Computed values

- Ni7Mn (space group Fm-3m, cubic): PBEsol+SOC density of states within about 0.2 eV of the Fermi energy 1.272 states/eV per atom, maximum local spin moment 3.216 μB, largest orbital moment magnitude on any atom 0.062 μB
- Cu2SrO3 (space group Cmmm, orthorhombic): LDA density of states within about 0.4 eV of the Fermi energy 0.295 states/eV per atom
- Ga3In2PAs4 (space group R3m, rhombohedral): r²SCAN wavenumber of the lowest-lying optical phonon at the Brillouin zone centre (negative if imaginary) 37.73 cm-1
- Nb3Au (space group Pm-3n), +3% biaxial strain in the (111) plane: OFR2 density of states within about 0.2 eV of the Fermi energy 1.374 states/eV per atom, ΔE vs. the undeformed cell 18.38 meV atom⁻¹, average in-plane normal stress (+ tensile, − compressive) 5.881 GPa
- V3S2Se4 (space group P-3m1, trigonal), lattice parameters set to Sn3S2Se4 values: r2SCAN+D3(BJ) density of states within about 0.2 eV of the Fermi energy 0.778 states/eV per atom, spin polarisation near the Fermi level 84.07 %, maximum local spin moment 1.582 μB
- SnCdPb2Te4 (space group R3m, rhombohedral), +2% strain applied along the [0001] axis: HISS calculated band gap E_g 0.74 eV
- In2Al2PSb3 (space group Pmm2): GGA-PBEsol bulk modulus K 53 GPa
- SnLa2CaO6 (space group R3, rhombohedral), lattice parameters set to PbLa2SnO6 values: HSE06+BSE (remark: doubtful) lowest direct exciton binding energy 0.522 eV, lowest bright exciton energy 4.554 eV, 589 nm refractive index with excitonic contributions included 2.073
- Zn2Zr3Y2 (space group R3m, rhombohedral): HSE06 average volume per atom 23.0 Å3/atom
- Ba3La (space group Cmmm): LDA density of states within about 0.2 eV of the Fermi energy 1.451 states/eV per atom
- wurtzite HgTe (space group P63mc): GGA-PBEsol calculated density 7.894 g/cm3, avg. NN distance r_NN 2.818 angstrom, lattice constant a 4.597 angstrom, c lattice constant 7.543 angstrom, average nearest-neighbor distance at the 4-coordinate Te site 2.820 angstrom; vs measured: HgTe (zincblende, F-43m): density = 8.12 g/cm³ (calculated from unit cell)
- Pd2Zr3Hf (space group P4mm, tetragonal), at 4 gigapascals: HSE06 density of states within about 0.2 eV of the Fermi energy 0.494 states/eV per atom